KGaSnS4 [I-4] by GGA-PBEsol => cell volume per atom 27.8 A^3/atom
ordered Ga0.875Al0.125Te [P3m1] by HSE06+D3(BJ) => calculated minimum direct band gap 1.514 eV
MgMoSe4 [P2/c] by PET-OMat-S (machine-learned potential) => lowest optical phonon frequency at Γ (imaginary shown as negative) 31.43 cm-1
AlNbO4 [Cmmm], +3% uniaxial strain along [100] by HSE => largest Nb–ligand distance in the first coordination shell 1.999 Å, strain averaged over the two transverse directions -0.234 %
Ba3Zr2PbO9 [P-3m1], (0001)-plane biaxial strain: -0.75% by r²SCAN => calculated minimum direct band gap 3.714 eV
Ir6Al2B [Fm-3m] by r²SCAN => cell volume per atom 13.5 A^3/atom
MgAuGa [F-43m] by HISS (remark: without LO-TO splitting) => highest optical phonon frequency at Γ 237 cm-1
TaAl2W3 [P4/mmm] by PET-OMat-S (machine-learned potential) => E_f 0.09 eV/atom
Ta2W3Mo2 [R-3m] by GGA-PBEsol => cell volume per atom 16.0 A^3/atom
RbCdF2Cl [P4mm] by AFQMC => energy of cohesion 3.332 eV/atom
NbCo2Cu [Fm-3m] by GGA-PBEsol (remark: without LO-TO splitting) => highest optical phonon frequency at Γ 251 cm-1
Rb2MnI4 [I4/mmm], (001)-plane biaxial strain: -2.25% by PBEsol+SOC => highest spin moment of any atom 4.256 μ_B, largest absolute orbital contribution to an atom's magnetic moment 0.033 μ_B